DFT-PBE gives orthorhombic In$_{2}$AlAsSb$_{2}$ in #44 (-1.5% biaxial strain in the (001) plane) a softest optical mode frequency at q = 0 (negative if unstable) of 36.81 cm^-1.
DFT-PBE predicts that RhCo in Pm-3m (remark: doubtful: it includes the strain energy of another functional's geometry) has an energy per atom referenced to the Pm structure of 93.14 meV atom⁻¹.
DFT-PBEsol predicts that TaN in P63mc (remark: doubtful) has an average v$_{F}$ of 3.117 10⁵ m/s.
HSEsol predicts that hexagonal La$_{4}$MgOS$_{6}$ in #186 (on the lattice of La4MnOS6) has a theoretical electronic band gap of 3.77 eV.
PBE0@PBE predicts that tetragonal Zn$_{3}$SiO$_{5}$ in #129 (+0.5% biaxial strain in the (001) plane) has a theoretical electronic band gap of 4.15 eV.
DFT-PBEsol predicts that trigonal Sc$_{2}$GaN$_{3}$ in #164 (on the lattice of Sc2InN3) has a softest optical mode frequency at q = 0 (negative if unstable) of 65.39 cm^-1 and a mean electronic dielectric constant ε$_{∞}$ of 10.04.
DFT-PBE predicts that rhombohedral PtNi$_{3}$Al$_{4}$ in #146 has an electronic density of states near the Fermi level (within about 0.2 eV) of 0.255 states/eV per atom.
DFT-PBE predicts that hexagonal ordered Co$_{2}$Ge$_{0.5}$Si$_{0.5}$ in #187 has a volume per atom of 11.1 Å^3/atom.
DFT (LDA) predicts that trigonal CdPbTe$_{2}$ in #156 has an average electron effective mass of 0.29 m₀.
HSE06@PBE predicts that rhombohedral ordered Sn$_{0.5}$Ge$_{0.5}$O$_{2}$ in #166 (on the lattice of SnSiO4) has a theoretical electronic band gap of 5.11 eV.
PET-OMAD-S (machine-learned potential) predicts that cubic ordered AlP$_{0.5}$As$_{0.5}$ in #216 has a bulk modulus B$_{0}$ of 76 GPa.
DFT-r2SCAN predicts that trigonal YScAlN$_{3}$ in #156 has an average electron effective mass of 0.31 m₀.
MACE-MPA-0 (machine-learned potential) gives Cd3In2GeO8 in Cm (-3% uniaxial strain along [100], other dimensions held) a strain energy E$_{s}$ of 8.518 meV atom⁻¹ and a tension-positive uniaxial stress of -6.403 GPa.
DFT-PBEsol predicts that rhombohedral LuWAs$_{3}$ in #167 has an enthalpy of formation of -0.19 eV/atom.
DFT-PBE predicts that hexagonal ErMnGe$_{3}$ in #194 has an a-axis lattice constant of 6.096 angstrom and a lattice constant c of 5.558 angstrom.
DFT-PBEsol predicts that LiScS2 in P-6m2 has an enthalpy of formation of -1.63 eV/atom.